According to LAK, CdPb (P4/mmm) (remark: doubtful: it includes the strain energy of another functional's geometry) has a mixing energy relative to Pb and Cd in the Fm-3m structure of 57.35 meV atom⁻¹.